Simulation summary

| Crystal | Space group | System | Theory | Remark | Electron effective mass [m_e] |
|---|---|---|---|---|---|
| SrSnBr₄ | P4/nmm | at 3 GPa | rVV10 | - | 0.46 |
| InSe | - | sheet, +3% biaxial strain in its plane | DFT-LDA | - | 0.16 |
| Cd₄SeS₃ | P-43m | - | SCAN | - | 0.13 |
| Li₅ZrP₃ | C2/c | - | DFT-LDA | doubtful | 0.49 |
| w-BAs | - | - | optB88-vdW | - | 0.33 |
| Ga3Al5As8 | P3m1 | - | r²SCAN | - | 0.14 |
| Zn₄GeSiO₈ | I-4 | +3% uniaxial strain along [100] | GGA-PBEsol | - | 0.29 |
| BaSrTi₂O₆ | P4/mmm | -0.8% uniaxial strain along [110] | GGA-PBEsol | - | 0.56 |
| In3Al5Sb8 | Cm | - | r²SCAN | doubtful | 0.18 |
| GeBi₃SbTe₇ | P3m1 | at 1 GPa | GGA-PBE | doubtful: the gap is so narrow that the bands may be inverted | 0.11 |
| Zr₂O₃S | Pmm2 | -2% biaxial strain in the (001) plane | GGA-PBE | - | 0.64 |
| SnGeSe₂ | Pmc2₁ | +1% uniaxial strain along [100] | DFT-LDA | doubtful | 0.20 |
| cerussite (PbCO3) | Pnma | +1% biaxial strain in the (001) plane | r²SCAN+rVV10 | - | 0.64 |
| KBaHfBiO₆ | F-43m | at 12 GPa | GGA-PBE | - | 0.37 |
| ScTaO4 | P21 | +1.5% biaxial strain in the (100) plane | DFT-LDA | - | 1.71 |
| MnI₂ | - | 2D slab, on the lattice of CrI2 | GGA-PBE | - | 0.84 |